[r2SCAN ΔSCF on r2SCAN+rVV10 geometries] a-HfO2 (6.7 F/nm²), B atom (bonded to 3 F, and to O of the surface) of intact adsorbed BF3, coverage = 0.84/nm2 (remark: its lab check passed, but had no case like this; one small patch, and a learned potential made the glass; the surface is metastable, as it has a lower form): B 1s binding energy (referenced to the vacuum level of the adsorbate-free surface, calibrated to one measured line) = 199.83 eV